Q: What does DD-PBE0 on HSE06 geometries give for N on O's site next to a vacancy of Al in theta-Al2O3 [C2/m] (charge -3, spin 1/2, on the Al site with 4 O at a mean 1.77 Å and the O site with 3 Al at a mean 1.83 Å, about Cs symmetry, nucleus: O with 4 Al at 1.78 to 2.06 Å, 2.56 Å from the atom with the most spin)?
A: The ¹⁷O A_iso is -12.6 MHz, the ¹⁷O anisotropic hfi parameter (A∥ − a)/2 is -3.29 MHz, the ¹⁷O quadrupole coupling constant is -0.97 MHz and the N↑ − N↓ in the atom's Voronoi cell is 0.018 electrons.

Task: estimate the PBEsol on HSE06 geometries result for Ga on Hf's site next to Y on Zr's site in HfZrO4 [Pc] (polar orthorhombic phase, Hf and Zr in alternate (001) planes, charge -1, spin 1/2, about C1 symmetry, nucleus: O with 1 Hf at 2.04 Å, 1 Ga at 2.06 Å and 1 Zr at 2.19 Å, 2.58 Å from the atom with the most spin) (remark: this charge is never the stable one).
Answer: ¹⁷O A_iso -11.1 MHz, ¹⁷O anisotropic hfi parameter (A∥ − a)/2 -20.3 MHz, ¹⁷O quadrupole coupling constant -1.89 MHz and N↑ − N↓ in the atom's Voronoi cell 0.130 electrons

Q: What does PBEsol on HSE06 geometries give for F on O's site next to Mg on Hf's site in monoclinic HfO2 [P21/c] (charge 0, spin 1/2, on the O site with 3 Hf at a mean 2.08 Å, about C1 symmetry, nucleus: O with 1 Mg at 2.17 Å and 2 Hf at 2.17 to 2.23 Å, with the most spin) (remark: this charge is never the stable one)?
A: The ¹⁷O A_iso is -21.1 MHz, the ¹⁷O anisotropic hfi parameter (A∥ − a)/2 is -87.2 MHz, the ¹⁷O quadrupole coupling constant is -9.65 MHz and the N↑ − N↓ in the atom's Voronoi cell is 0.599 electrons.

Task: estimate the r2SCAN on HSE06 geometries result for Ir on Zr's site in monoclinic ZrO2 [P21/c] (charge +3, spin 2, about C1 symmetry, nucleus: O with 1 Ir at 1.94 Å and 3 Zr at 2.31 to 2.76 Å, 1.94 Å from the atom with the most spin) (remark: in a test radical the isotropic part was over 25% off the all-electron value).
Answer: ¹⁷O A_iso -11.3 MHz and ¹⁷O anisotropic hfi parameter (A∥ − a)/2 -5.86 MHz

Task: estimate the PBEsol on HSE06 geometries result for the (Al_Si + Sn_Si) complex in alpha-quartz SiO₂ [P3₂21] (charge 0, spin 1/2, about C1 symmetry, nucleus: O with 1 Al at 1.82 Å and 1 Sn at 1.98 Å, with the most spin) (remark: HSE06, which gave the structure, may spread the hole too far).
Answer: ¹⁷O A_iso -16.0 MHz, ¹⁷O anisotropic hfi parameter (A∥ − a)/2 -75.9 MHz, ¹⁷O quadrupole coupling constant -5.96 MHz and N↑ − N↓ in the atom's Voronoi cell 0.520 electrons